{"compound": "gaseous TaF5(NMe3)", "method": "PBE0-D3(BJ)", "μ [D]": 5.30, "highest occupied molecular orbital eigenvalue, ε_HOMO [eV]": -9.22, "theoretical HOMO–LUMO gap [eV]": 7.66, "zero-point vibrational energy (ZPVE) [kJ mol⁻¹]": 356.1, "S°(298 K) [J/(mol K)]": 482, "harmonic IR peak position of the most intense band [cm^-1]": 635}
{"compound": "gaseous BEtCl2", "method": "PBE0-D3(BJ)", "μ [D]": 1.52, "highest occupied molecular orbital eigenvalue, ε_HOMO [eV]": -8.89, "theoretical HOMO–LUMO gap [eV]": 7.64, "zero-point vibrational energy (ZPVE) [kJ mol⁻¹]": 188.7, "S°(298 K) [J/(mol K)]": 339, "harmonic IR peak position of the most intense band [cm^-1]": 917}
{"compound": "isolated neutral As–Br atom pair", "system": "positive sign corresponds to δ+ on Br, lowest electronic state obtained", "method": "scalar-relativistic r²SCAN", "electric dipole moment at an internuclear distance of 0.6 Å [D]": 0.62, "electric dipole moment at an internuclear distance of 0.7 Å [D]": 1.51, "electric dipole moment at an internuclear distance of 0.8 Å [D]": 1.68, "electric dipole moment at an internuclear distance of 0.9 Å [D]": 1.83, "electric dipole moment at an internuclear distance of 1 Å [D]": 1.96, "electric dipole moment at an internuclear distance of 1.1 Å [D]": 2.07}
{"compound": "isolated neutral Ba–Ta atom pair", "system": "positive sign corresponds to δ+ on Ta, lowest electronic state obtained", "method": "scalar-relativistic r²SCAN", "electric dipole moment at an internuclear distance of 0.9 Å [D]": -5.82, "electric dipole moment at an internuclear distance of 1 Å [D]": -4.71, "electric dipole moment at an internuclear distance of 1.1 Å [D]": -3.36, "electric dipole moment at an internuclear distance of 1.2 Å [D]": -1.55, "electric dipole moment at an internuclear distance of 1.3 Å [D]": -0.87, "electric dipole moment at an internuclear distance of 1.4 Å [D]": -1.11}
{"compound": "gaseous Sc(C5Me5)2(allyl)", "system": "from the crystal with space group I-4, 4 formula units per primitive cell, hypothetical packing copied from the Lu analogue", "method": "rev-vdW-DF2", "μ [D]": 1.53, "mean Sc-C bond length [Å]": 2.518}
{"compound": "isolated neutral Ca–Lu atom pair", "system": "positive sign corresponds to δ+ on Lu, lowest electronic state obtained", "method": "scalar-relativistic r²SCAN", "electric dipole moment at an internuclear distance of 2.2 Å [D]": -3.50, "electric dipole moment at an internuclear distance of 2.4 Å [D]": -1.61, "electric dipole moment at an internuclear distance of 2.6 Å [D]": -0.83, "electric dipole moment at an internuclear distance of 2.8 Å [D]": 1.20}
{"compound": "gaseous SiH3(NiPr2)", "method": "PBE0-D3(BJ)", "μ [D]": 1.33, "highest occupied molecular orbital eigenvalue, ε_HOMO [eV]": -6.21, "theoretical HOMO–LUMO gap [eV]": 5.99, "zero-point vibrational energy (ZPVE) [kJ mol⁻¹]": 578.1, "S°(298 K) [J/(mol K)]": 434, "harmonic IR peak position of the most intense band [cm^-1]": 972}
{"compound": "isolated neutral In–Ta atom pair", "system": "positive sign corresponds to δ+ on Ta, lowest electronic state obtained", "method": "scalar-relativistic r²SCAN", "electric dipole moment at an internuclear distance of 0.4 Å [D]": -0.10, "electric dipole moment at an internuclear distance of 0.45 Å [D]": 1.75, "electric dipole moment at an internuclear distance of 0.5 Å [D]": 3.42, "electric dipole moment at an internuclear distance of 0.6 Å [D]": 4.39, "electric dipole moment at an internuclear distance of 0.7 Å [D]": 4.23, "electric dipole moment at an internuclear distance of 0.8 Å [D]": 3.55}
{"compound": "gaseous WO2Cl2", "method": "ωB97X-D3(BJ)", "μ [D]": 1.84}
{"compound": "gaseous Ru(iPr-fmd)2", "system": "iPr-fmd: N,N'-diisopropylformamidinato", "method": "PBE0-D3(BJ)", "μ [D]": 0.00, "highest occupied molecular orbital eigenvalue, ε_HOMO [eV]": -5.05, "theoretical HOMO–LUMO gap [eV]": 3.63, "zero-point vibrational energy (ZPVE) [kJ mol⁻¹]": 1137.2, "S°(298 K) [J/(mol K)]": 682, "harmonic IR peak position of the most intense band [cm^-1]": 1622}
{"compound": "gaseous In(dmp)3", "system": "dmp: 3-dimethylaminopropyl", "method": "PBE0-D3(BJ)", "μ [D]": 0.69, "highest occupied molecular orbital eigenvalue, ε_HOMO [eV]": -5.53, "theoretical HOMO–LUMO gap [eV]": 5.28, "zero-point vibrational energy (ZPVE) [kJ mol⁻¹]": 1319.8, "S°(298 K) [J/(mol K)]": 691, "harmonic IR peak position of the most intense band [cm^-1]": 2975}
{"compound": "gaseous RuH(Si(OSiH3)3)(C2H5)Cp(CO)", "method": "ωB97X-D3(BJ)", "μ [D]": 3.62}
{"compound": "gaseous Pt(CH3CH(CH3)O)Cl(CO)2", "method": "ωB97X-D3(BJ)", "μ [D]": 3.74}
{"compound": "isolated neutral Si–Mn atom pair", "system": "positive sign corresponds to δ+ on Mn, lowest electronic state obtained", "method": "scalar-relativistic r²SCAN", "electric dipole moment at an internuclear distance of 0.15 Å [D]": -1.95, "electric dipole moment at an internuclear distance of 0.2 Å [D]": -2.52, "electric dipole moment at an internuclear distance of 0.25 Å [D]": -3.10, "electric dipole moment at an internuclear distance of 0.3 Å [D]": 2.00, "electric dipole moment at an internuclear distance of 0.35 Å [D]": 1.96, "electric dipole moment at an internuclear distance of 0.4 Å [D]": 1.80}
{"compound": "an isolated pair of neutral Cs and Tl atoms", "system": "lowest electronic state found, positive if the Tl end is positive", "method": "scalar-relativistic r²SCAN", "electric dipole moment at an internuclear distance of 0.9 Å [D]": 1.34, "electric dipole moment at an internuclear distance of 1 Å [D]": -1.56, "electric dipole moment at an internuclear distance of 1.1 Å [D]": -3.25, "electric dipole moment at an internuclear distance of 1.2 Å [D]": -4.27, "electric dipole moment at an internuclear distance of 1.3 Å [D]": -4.96, "electric dipole moment at an internuclear distance of 1.4 Å [D]": -5.49}
{"compound": "gaseous B(vinyl)Cl2", "method": "PBE0-D3(BJ)", "μ [D]": 1.95, "highest occupied molecular orbital eigenvalue, ε_HOMO [eV]": -8.56, "theoretical HOMO–LUMO gap [eV]": 6.32, "zero-point vibrational energy (ZPVE) [kJ mol⁻¹]": 129.9, "S°(298 K) [J/(mol K)]": 326, "harmonic IR peak position of the most intense band [cm^-1]": 927}
{"compound": "gaseous InCl2(NMe3)", "system": "name: dichloro(trimethylamine)indium", "method": "ωB97M-V without VV10//ωB97X-D3(BJ)", "dipole moment μ [D]": 6.25}
{"compound": "isolated neutral Be–Cd atom pair", "system": "positive sign corresponds to δ+ on Cd, lowest electronic state obtained", "method": "scalar-relativistic r²SCAN", "electric dipole moment at an internuclear distance of 2.6 Å [D]": 0.44}
{"compound": "gaseous AlEt3(NCMe)", "system": "NCMe: acetonitrile", "method": "PBE0-D3(BJ)", "μ [D]": 7.40, "highest occupied molecular orbital eigenvalue, ε_HOMO [eV]": -6.06, "theoretical HOMO–LUMO gap [eV]": 5.23, "zero-point vibrational energy (ZPVE) [kJ mol⁻¹]": 630.8, "S°(298 K) [J/(mol K)]": 538, "harmonic IR peak position of the most intense band [cm^-1]": 3010}
{"compound": "isolated neutral Al–Xe atom pair", "system": "positive sign corresponds to δ+ on Xe, lowest electronic state obtained", "method": "scalar-relativistic r²SCAN", "electric dipole moment at an internuclear distance of 3.25 Å [D]": 1.28, "electric dipole moment at an internuclear distance of 3.5 Å [D]": 0.86}
{"compound": "isolated neutral K–Hf atom pair", "system": "positive sign corresponds to δ+ on Hf, lowest electronic state obtained", "method": "scalar-relativistic r²SCAN", "electric dipole moment at an internuclear distance of 0.7 Å [D]": -0.73, "electric dipole moment at an internuclear distance of 0.8 Å [D]": -0.52, "electric dipole moment at an internuclear distance of 0.9 Å [D]": 0.34, "electric dipole moment at an internuclear distance of 1 Å [D]": -0.57, "electric dipole moment at an internuclear distance of 1.1 Å [D]": -0.25, "electric dipole moment at an internuclear distance of 1.2 Å [D]": -0.12}
{"compound": "gaseous nPrCHO", "system": "name: butanal", "method": "ωB97M-V without VV10//ωB97X-D3(BJ)", "dipole moment μ [D]": 2.70, "orientationally averaged static electronic polarizability [Å³]": 8.15}
{"compound": "an isolated pair of neutral F and Au atoms", "system": "lowest electronic state found, positive if the Au end is positive", "method": "scalar-relativistic r²SCAN", "electric dipole moment at an internuclear distance of 0.6 Å [D]": -0.95, "electric dipole moment at an internuclear distance of 0.7 Å [D]": -1.93, "electric dipole moment at an internuclear distance of 0.8 Å [D]": -2.83, "electric dipole moment at an internuclear distance of 0.9 Å [D]": -3.17, "electric dipole moment at an internuclear distance of 1 Å [D]": -2.88, "electric dipole moment at an internuclear distance of 1.1 Å [D]": -2.09}
{"compound": "isolated neutral He–Au atom pair", "system": "positive sign corresponds to δ+ on Au, lowest electronic state obtained", "method": "scalar-relativistic r²SCAN", "electric dipole moment at an internuclear distance of 0.8 Å [D]": -1.22, "electric dipole moment at an internuclear distance of 0.9 Å [D]": -1.64, "electric dipole moment at an internuclear distance of 1 Å [D]": -1.96, "electric dipole moment at an internuclear distance of 1.1 Å [D]": -2.12, "electric dipole moment at an internuclear distance of 1.2 Å [D]": -2.15, "electric dipole moment at an internuclear distance of 1.3 Å [D]": -2.11}
{"compound": "gaseous CH3CH(CH3)NH2", "method": "PBE0-D3(BJ)", "molecular dipole moment [D]": 1.26, "orbital energy of the HOMO, ε_HOMO [eV]": -6.86, "theoretical HOMO-LUMO gap [eV]": 6.64, "zero-point vibrational energy (ZPVE) [kJ mol⁻¹]": 317.6, "S°(298 K) [J/(mol K)]": 299}
{"compound": "gaseous MoH(CH2CHCH2)(NH2)Cp(CO)", "method": "ωB97X-D3(BJ)", "μ [D]": 2.81}
{"compound": "isolated neutral V–In atom pair", "system": "positive sign corresponds to δ+ on In, lowest electronic state obtained", "method": "scalar-relativistic r²SCAN", "electric dipole moment at an internuclear distance of 0.6 Å [D]": -3.43, "electric dipole moment at an internuclear distance of 0.7 Å [D]": -2.69, "electric dipole moment at an internuclear distance of 0.8 Å [D]": -2.36, "electric dipole moment at an internuclear distance of 0.9 Å [D]": -2.61, "electric dipole moment at an internuclear distance of 1 Å [D]": -3.19, "electric dipole moment at an internuclear distance of 1.1 Å [D]": -0.77}
{"compound": "gaseous Si(NH2)3(NMe2)", "method": "PBE0-D3(BJ)", "μ [D]": 0.60, "highest occupied molecular orbital eigenvalue, ε_HOMO [eV]": -5.98, "theoretical HOMO–LUMO gap [eV]": 5.68, "zero-point vibrational energy (ZPVE) [kJ mol⁻¹]": 428.6, "S°(298 K) [J/(mol K)]": 406, "harmonic IR peak position of the most intense band [cm^-1]": 927}
{"compound": "gaseous PtF6", "method": "ωB97X-D3(BJ)", "μ [D]": 0.00}
{"compound": "gaseous AuCl(CO)", "system": "name: carbonylchlorogold", "method": "ωB97M-V without VV10//ωB97X-D3(BJ)", "dipole moment μ [D]": 4.34}
{"compound": "gaseous tBu", "system": "name: tert-butyl radical", "method": "ωB97M-V without VV10//ωB97X-D3(BJ)", "dipole moment μ [D]": 0.21}
{"compound": "isolated neutral He–Al atom pair", "system": "positive sign corresponds to δ+ on Al, lowest electronic state obtained", "method": "scalar-relativistic r²SCAN", "electric dipole moment at an internuclear distance of 0.25 Å [D]": -0.09, "electric dipole moment at an internuclear distance of 0.3 Å [D]": 0.00, "electric dipole moment at an internuclear distance of 0.35 Å [D]": 0.12, "electric dipole moment at an internuclear distance of 0.4 Å [D]": 0.17, "electric dipole moment at an internuclear distance of 0.45 Å [D]": -1.62, "electric dipole moment at an internuclear distance of 0.5 Å [D]": -1.74}